Simulation summary

MgNi2AsP [Fmm2] by r2SCAN meta-GGA (remark: doubtful: the cell and its end members may not have kept one structure) → energy relative to the composition-weighted average of MgNi2P2 and MgNi2As2 in their I4/mmm forms 9.198 meV per atom